Computed values

crystal, system, functional, remark, result
bare Ru(0001), "reaction [C6H5N]H* + Ta(NMe2)5 → [C6H5N]Ta(NMe2)4* + HNMe2 (Ta(NMe2)5 = pentakis(dimethylamido)tantalum) at a full inhibitor layer of aniline (bound by aniline → C6H6N* + ½ H2; 1.9 per nm²), less one molecule per cell,, 1.57 nm² cell, gas at 10 Pa", transition-state theory on optB88-vdW//r²SCAN+rVV10, not checked against measurements; with estimated vibrations, "lg(r_net / s⁻¹) per site, competing pathways excluded, T = 150 °C -4.5; lg(r_net / s⁻¹) per site, competing pathways excluded, T = 250 °C -4.8; lg(r_net / s⁻¹) per site, competing pathways excluded, T = 350 °C -5.1"
amorphous SiO₂ with 4.1 OH per 100 Å² of surface, "reaction O-H* + MoO2Cl2 → O-MoO2Cl* + HCl at a full inhibitor layer of pivalic acid (bound by tBuCOOH + OH* → C5H9O2* + H2O; 2.8 per nm²), less one molecule per cell,, 1.45 nm² surface unit cell, gas-phase pressure of 10 Pa", transition-state theory on ωB97M-V//r²SCAN+rVV10, not checked against measurements; one patch of a glass that a learned potential made; the slab has a lower form; with estimated vibrations, "lg(r_net / s⁻¹) per site, competing pathways excluded, T = 250 °C -1.2; lg(r_net / s⁻¹) per site, competing pathways excluded, T = 400 °C -1.2; lg(r_net / s⁻¹) per site, competing pathways excluded, T = 550 °C -1.1"
amorphous Al2O3 with 7.2 OH per nm², "reaction O-[C3H9Si]* + AlMe2(OiPr) → O-AlMe(OiPr)* + [C3H9Si]Me (AlMe2(OiPr) = isopropoxodimethylaluminium) at a full inhibitor layer of (dimethylamino)trimethylsilane (bound by SiMe3(NMe2) + H* → SiC3H9* + C2H7N; 2.7 per nm²), 1.11 nm² cell, gas at 10 Pa", transition-state theory on HSE06-D3(BJ)//r²SCAN+rVV10, not checked against measurements; one patch of a glass that a learned potential made; the slab has a lower form; with estimated vibrations, "lg(r_net / s⁻¹) per site, competing pathways excluded, T = 150 °C -9.0; lg(r_net / s⁻¹) per site, competing pathways excluded, T = 250 °C -8.4; lg(r_net / s⁻¹) per site, competing pathways excluded, T = 350 °C -8.0"
"hydroxylated monoclinic ZrO2(-111), with 4.5 bridging OH per nm²", "reaction O-H* + Hf(MeCp)2Me2 → O-Hf(MeCp)2Me* + CH4 (Hf(MeCp)2Me2 = dimethylbis(methylcyclopentadienyl)hafnium), 1.33 nm² cell, gas at 10 Pa", transition-state theory on optB88-vdW//r²SCAN+rVV10, r2SCAN+rVV10 missed its lab check on sticking probabilities; a lower path may exist, "lg(r_net / s⁻¹) per site, competing pathways excluded, T = 150 °C 4.1; lg(r_net / s⁻¹) per site, competing pathways excluded, T = 250 °C 3.8; lg(r_net / s⁻¹) per site, competing pathways excluded, T = 350 °C 3.1; lg(r_net / s⁻¹) per site, competing pathways excluded, T = 450 °C 2.4"
clean TiN(100) surface, "reaction C6H6N* + H2O → aniline + OH* at a full inhibitor layer of aniline (bound by aniline → C6H6N* + ½ H2; 4.5 per nm²), 1.78 nm² surface unit cell, gas-phase pressure of 10 Pa", transition-state theory on rev-vdW-DF2//r²SCAN+rVV10, r2SCAN+rVV10 missed its lab check on layers' densities and losses, "lg(r_net / s⁻¹) per site, competing pathways excluded, T = 150 °C 1.1; lg(r_net / s⁻¹) per site, competing pathways excluded, T = 250 °C 3.5; lg(r_net / s⁻¹) per site, competing pathways excluded, T = 350 °C 4.0; lg(r_net / s⁻¹) per site, competing pathways excluded, T = 450 °C 4.2"
amorphous Ta₂O₅ with 4.7 OH per 100 Å² of surface, "reaction [C4H9S]* + Ru(EtCp)2 → EtCp* + [C4H9S]Ru(EtCp) (Ru(EtCp)2 = bis(ethylcyclopentadienyl)ruthenium) at a full inhibitor layer of butanethiol (bound by BuSH + OH* → C4H9S* + H2O; 3.1 per nm²), less one molecule per cell,, 1.27 nm² surface unit cell, gas-phase pressure of 10 Pa", transition-state theory on ωB97M-V//r²SCAN+rVV10, "not checked against measurements; from a constrained structure, not a true saddle; one patch of a glass that a learned potential made; the products lie above the transition state; the slab has a lower form; with estimated vibrations", "lg(r_net / s⁻¹) per site, competing pathways excluded, T = 150 °C -17.7; lg(r_net / s⁻¹) per site, competing pathways excluded, T = 250 °C -12.4; lg(r_net / s⁻¹) per site, competing pathways excluded, T = 350 °C -10.6"
bare Cu(111) slab, "reaction Zr(NMe2)4 → C8H23N4Zr* + H* (by C-H scission; Zr(NMe2)4 = tetrakis(dimethylamido)zirconium) at a full inhibitor layer of butanethiol (bound by BuSH → C4H9S* + ½ H2; 6.1 per nm²), 1.48 nm² surface unit cell, gas-phase pressure of 10 Pa", transition-state theory on rev-vdW-DF2//r²SCAN+rVV10, "not checked against measurements; a surface atom is drawn up, over an unknown barrier; from a constrained structure, not a true saddle; the final products' energy is unknown; with estimated vibrations", "lg(r_net / s⁻¹) per site, competing pathways excluded, T = 150 °C -37.6; lg(r_net / s⁻¹) per site, competing pathways excluded, T = 250 °C -31.2; lg(r_net / s⁻¹) per site, competing pathways excluded, T = 350 °C -26.9"
a-Si₃N₄ with an areal density of 4.3 per nm² for NH₂ and 4.3 per nm² for NH, "reaction N-H* + WOCl4 → N-WCl4(OH)*, 1.16 nm² surface unit cell, gas-phase pressure of 10 Pa", transition-state theory on ωB97M-V//r²SCAN+rVV10, "r2SCAN+rVV10 missed its lab check on sticking probabilities; includes a surface proton's move; its edge-sharing tetrahedra may be unusually reactive; one patch of a glass that a learned potential made; other bonds change too; the product can fall back, so it assumes a further step that takes 1 s; the slab has a lower form", "lg(r_net / s⁻¹) per site, competing pathways excluded, T = 150 °C -4.9; lg(r_net / s⁻¹) per site, competing pathways excluded, T = 250 °C -3.9; lg(r_net / s⁻¹) per site, competing pathways excluded, T = 350 °C -3.2; lg(r_net / s⁻¹) per site, competing pathways excluded, T = 450 °C -3.7"
bare Mo(110) slab, "reaction Mo(PhEt)2 → C16H19Mo* + H* (by C-H scission; Mo(PhEt)2 = bis(ethylbenzene)molybdenum) at a full inhibitor layer of butanethiol (bound by BuSH → C4H9S* + ½ H2; 5.9 per nm²), less one molecule per cell,, 1.54 nm² surface unit cell, gas-phase pressure of 10 Pa", transition-state theory on optB88-vdW//r²SCAN+rVV10, not checked against measurements; a structure isn't fully relaxed; an unconfirmed saddle; assumes that the H is carried off; with estimated vibrations, "lg(r_net / s⁻¹) per site, competing pathways excluded, T = 150 °C -11.9; lg(r_net / s⁻¹) per site, competing pathways excluded, T = 250 °C -10.1; lg(r_net / s⁻¹) per site, competing pathways excluded, T = 350 °C -8.8"
OH-terminated a-WO₃ (4.1 OH/nm²) as a model for tungsten native oxide, "reaction O-H* + Ru(EtCp)(NC4H4) → O-Ru(NC4H4)* + EtCpH (Ru(EtCp)(NC4H4) = (ethylcyclopentadienyl)(pyrrolyl)ruthenium), 1.46 nm² surface unit cell, gas-phase pressure of 10 Pa", transition-state theory on optB88-vdW//r²SCAN+rVV10, r2SCAN+rVV10 missed its lab check on sticking probabilities; a lower path may exist; one patch of a glass that a learned potential made; with estimated vibrations, "lg(r_net / s⁻¹) per site, competing pathways excluded, T = 150 °C -11.4; lg(r_net / s⁻¹) per site, competing pathways excluded, T = 250 °C -6.4; lg(r_net / s⁻¹) per site, competing pathways excluded, T = 350 °C -4.9; lg(r_net / s⁻¹) per site, competing pathways excluded, T = 450 °C -3.9"
bare W(110) slab, "reaction SiMe2(NMe2)2 → C6H17N2Si* + H* (by C-H scission; SiMe2(NMe2)2 = bis(dimethylamino)dimethylsilane), 1.13 nm² surface unit cell, gas-phase pressure of 10 Pa", transition-state theory on r²SCAN+rVV10, this method missed its lab check on sticking probabilities; assumes that the H is carried off; with estimated vibrations, "lg(r_net / s⁻¹) per site, competing pathways excluded, T = 150 °C 4.3; lg(r_net / s⁻¹) per site, competing pathways excluded, T = 250 °C 4.3; lg(r_net / s⁻¹) per site, competing pathways excluded, T = 350 °C 4.2; lg(r_net / s⁻¹) per site, competing pathways excluded, T = 450 °C 4.2"
amorphous HfO₂ with 6.7 OH per 100 Å² of surface, "reaction O-H* + HfCp(NMe2)3 → O-Hf(C5H5)(NMe2)2* + HNMe2 (HfCp(NMe2)3 = (cyclopentadienyl)tris(dimethylamido)hafnium) at a full inhibitor layer of methanethiol (bound by MeSH + OH* → CH3S* + H2O; 3.3 per nm²), 1.19 nm² surface unit cell, gas-phase pressure of 10 Pa", transition-state theory on r²SCAN+rVV10, not checked against measurements; a spectator ligand has slipped on or left its metal; one patch of a glass that a learned potential made; the top may be a constrained point on the way into the layer; with estimated vibrations, "lg(r_net / s⁻¹) per site, competing pathways excluded, T = 150 °C -16.8; lg(r_net / s⁻¹) per site, competing pathways excluded, T = 250 °C -14.9; lg(r_net / s⁻¹) per site, competing pathways excluded, T = 350 °C -13.7"
hydroxylated hexagonal La₂O₃(0001) slab with a surface OH concentration of 10.0 nm⁻², "reaction O-H* + HfCl4 → O-HfCl3* + HCl, 1.20 nm² surface unit cell, gas-phase pressure of 10 Pa", transition-state theory on optB88-vdW//r²SCAN+rVV10, "r2SCAN+rVV10 missed its lab check on sticking probabilities; a higher saddle may lie on the way; includes a rearrangement of the surface; other bonds change too; the saddle may be that of another motion; the slab has a lower form; the surface has many forms, and lower ones may exist; with estimated vibrations", "lg(r_net / s⁻¹) per site, competing pathways excluded, T = 150 °C -2.0; lg(r_net / s⁻¹) per site, competing pathways excluded, T = 250 °C 0.8; lg(r_net / s⁻¹) per site, competing pathways excluded, T = 350 °C 2.7; lg(r_net / s⁻¹) per site, competing pathways excluded, T = 450 °C 3.8"
bare Pt(111) slab, "reaction Hf(NMe2)4 → C8H23HfN4* + H* (by C-H scission; Hf(NMe2)4 = tetrakis(dimethylamido)hafnium) at a full inhibitor layer of (dimethylamino)trimethylsilane (bound by SiMe3(NMe2) → SiC5H14N* + ½ H2; 1.8 per nm²), 1.67 nm² surface unit cell, gas-phase pressure of 10 Pa", transition-state theory on rev-vdW-DF2//r²SCAN+rVV10, "not checked against measurements; assumes that the H is carried off; from a constrained structure, not a true saddle; with estimated vibrations", "lg(r_net / s⁻¹) per site, competing pathways excluded, T = 150 °C -7.8; lg(r_net / s⁻¹) per site, competing pathways excluded, T = 250 °C -7.5; lg(r_net / s⁻¹) per site, competing pathways excluded, T = 350 °C -7.2"
"Ge(100)-2×1:H, with a single H on every dimer atom", "reaction PCl3 → PCl2* + Cl*, 1.28 nm² surface unit cell, gas-phase pressure of 10 Pa", transition-state theory on optB88-vdW//r²SCAN+rVV10, "r2SCAN+rVV10 missed its lab check on sticking probabilities; a lower path may exist; a structure isn't fully relaxed; other bonds change too; the product can fall back, so it assumes a further step that takes 1 s; the saddle may be that of another motion; with estimated vibrations", "lg(r_net / s⁻¹) per site, competing pathways excluded, T = 150 °C -16.7; lg(r_net / s⁻¹) per site, competing pathways excluded, T = 250 °C -13.4; lg(r_net / s⁻¹) per site, competing pathways excluded, T = 350 °C -11.7; lg(r_net / s⁻¹) per site, competing pathways excluded, T = 450 °C -11.7"
"Mo native oxide, modeled as a-MoO₃ with 4.1 OH/nm²", "reaction [C4H9S]* + MoO2Cl2 → Cl* + [C4H9S]MoO2Cl at a full inhibitor layer of butanethiol (bound by BuSH + OH* → C4H9S* + H2O; 4.1 per nm²), less one molecule per cell,, 1.46 nm² surface unit cell, gas-phase pressure of 10 Pa", transition-state theory on rev-vdW-DF2//r²SCAN+rVV10, "not checked against measurements; from a constrained structure, not a true saddle; in the adsorbed product the ligand only bridges to the surface; its electronic state is in doubt; one patch of a glass that a learned potential made; with estimated vibrations", "lg(r_net / s⁻¹) per site, competing pathways excluded, T = 250 °C -4.3; lg(r_net / s⁻¹) per site, competing pathways excluded, T = 400 °C -3.3; lg(r_net / s⁻¹) per site, competing pathways excluded, T = 550 °C -2.7"